Simulation summary

Within r2SCAN meta-GGA, the Re-Ir compound ReIr (space group P-6m2) is found to have a specific surface energy of the easiest face in its most favourable termination of 2.26 J/m^2 and a work function of the most stable termination of the lowest-energy surface of 5.05 eV.
Within r2SCAN meta-GGA, SrRu<sub>2</sub>As<sub>2</sub> (strontium ruthenium arsenide) (space group I4/mmm) is found to have a specific surface energy of the easiest face in its most favourable termination of 0.47 J/m^2 and a work function of the most stable termination of the lowest-energy surface of 3.43 eV.
Zr<sub>8</sub>Os<sub>13</sub>Si<sub>3</sub> (zirconium osmium silicide) (space group P-3m1) (element: Si) was studied in r2SCAN meta-GGA, where its specific surface energy of the easiest face in its most favourable termination equals 1.97 J/m^2, its work function of the most stable termination of the lowest-energy surface equals 4.18 eV and its silicon share of the lowest-energy facet viewed down the surface normal equals 33 %.
Sr10La2Cu3O6N6 (space group Immm) was studied in r2SCAN meta-GGA, where its specific surface energy of the easiest face in its most favourable termination equals 0.63 J/m^2.
Within r2SCAN meta-GGA, RbLa<sub>2</sub>Te<sub>3</sub> (rubidium lanthanum telluride) (space group P-3m1) is found to have a specific surface energy of the easiest face in its most favourable termination of 0.38 J/m^2 and a work function of the most stable termination of the lowest-energy surface of 1.03 eV.
Within r2SCAN meta-GGA, Ti<sub>2</sub>CN (space group P4/mmm) is found to have a specific surface energy of the easiest face in its most favourable termination of 1.38 J/m^2 and a work function of the most stable termination of the lowest-energy surface of 2.91 eV.
CaTa2Ru3 (space group P4/mmm) was studied in r2SCAN meta-GGA, where its specific surface energy of the easiest face in its most favourable termination equals 0.50 J/m^2 and its work function of the most stable termination of the lowest-energy surface equals 3.20 eV.
Within r2SCAN+rVV10, RaAc<sub>11</sub>Sb<sub>4</sub>Te<sub>8</sub> (space group Pmmm) is found to have a specific surface energy of the easiest face in its most favourable termination of 0.53 J/m^2 and a work function of the most stable termination of the lowest-energy surface of 2.47 eV.
Within r2SCAN meta-GGA, cubic perovskite BaNbO3 (space group Pm-3m) is found to have a specific surface energy of the easiest face in its most favourable termination of 0.72 J/m^2.
Within r2SCAN meta-GGA, the Mn-Ni-Ir compound MnNi<sub>6</sub>Ir (space group Fm-3m) (element: Ir) is found to have a specific surface energy of the easiest face in its most favourable termination of 2.04 J/m^2.
Na<sub>2</sub>Ti<sub>15</sub>N<sub>18</sub> (sodium titanium nitride) (space group P-31m) was studied in r2SCAN meta-GGA, where its specific surface energy of the easiest face in its most favourable termination equals 0.71 J/m^2.
Within r2SCAN meta-GGA, La<sub>4</sub>Be<sub>61</sub>Si<sub>6</sub> (lanthanum beryllium silicide) (space group P321) is found to have a specific surface energy of the easiest face in its most favourable termination of 1.14 J/m^2, a work function of the most stable termination of the lowest-energy surface of 4.72 eV and a silicon share of the lowest-energy facet viewed down the surface normal of 88 %.
Sr<sub>5</sub>Ti<sub>4</sub>NbN<sub>10</sub> (strontium titanium niobium nitride) (space group P4/n) was studied in r2SCAN+rVV10, where its specific surface energy of the easiest face in its most favourable termination equals 0.86 J/m^2.
Ti<sub>19</sub>Ge<sub>4</sub>N<sub>16</sub> (space group R-3m) was studied in r2SCAN meta-GGA, where its specific surface energy of the easiest face in its most favourable termination equals 1.02 J/m^2.
Within r2SCAN meta-GGA, BaTi<sub>30</sub>Mo<sub>6</sub>N<sub>39</sub> (barium titanium molybdenum nitride) (space group P-31m) is found to have a specific surface energy of the easiest face in its most favourable termination of 0.11 J/m^2 and a work function of the most stable termination of the lowest-energy surface of 2.09 eV.
Within r2SCAN meta-GGA, CaScHf<sub>3</sub>N<sub>5</sub> (calcium scandium hafnium nitride) (space group C2/m) is found to have a specific surface energy of the easiest face in its most favourable termination of 1.05 J/m^2 and a work function of the most stable termination of the lowest-energy surface of 1.38 eV.
Ca4Mg2RuO4 (space group I4/mmm) was studied in r2SCAN+rVV10, where its specific surface energy of the easiest face in its most favourable termination equals 0.91 J/m^2 and its work function of the most stable termination of the lowest-energy surface equals 1.24 eV.
Within r2SCAN+rVV10, BaSr<sub>2</sub>La<sub>2</sub>YTe<sub>6</sub> (space group P-4m2) is found to have a specific surface energy of the easiest face in its most favourable termination of 0.44 J/m^2 and a work function of the most stable termination of the lowest-energy surface of 2.02 eV.
BaLa<sub>2</sub>SnOS (space group P4/nmm) was studied in r2SCAN+rVV10, where its specific surface energy of the easiest face in its most favourable termination equals 0.46 J/m^2 and its work function of the most stable termination of the lowest-energy surface equals 2.22 eV.
Ca<sub>9</sub>ReO<sub>9</sub> (calcium rhenium oxide) (space group P4/nmm) was studied in DFT (PBEsol), where its specific surface energy of the easiest face in its most favourable termination equals 0.70 J/m^2 and its work function of the most stable termination of the lowest-energy surface equals 1.21 eV.
the Ba-Sc-Ru-Sn compound BaSc<sub>4</sub>Ru<sub>2</sub>Sn (space group Cmcm) was studied in r2SCAN+rVV10, where its specific surface energy of the easiest face in its most favourable termination equals 0.33 J/m^2 and its work function of the most stable termination of the lowest-energy surface equals 2.10 eV.
Within r2SCAN+rVV10, CsSc<sub>3</sub>Te<sub>4</sub> (cesium scandium telluride) (space group R-3m) is found to have a specific surface energy of the easiest face in its most favourable termination of 0.45 J/m^2 and a work function of the most stable termination of the lowest-energy surface of 1.88 eV.
Ti10Si3B17 (space group P-3m1) was studied in r2SCAN meta-GGA, where its specific surface energy of the easiest face in its most favourable termination equals 0.53 J/m^2, its work function of the most stable termination of the lowest-energy surface equals 4.89 eV and its silicon share of the lowest-energy facet viewed down the surface normal equals 98 %.
Within r2SCAN meta-GGA, BaSr5Al20Si4 (space group P4/mmm) is found to have a specific surface energy of the easiest face in its most favourable termination of 0.39 J/m^2 and a work function of the most stable termination of the lowest-energy surface of 2.00 eV.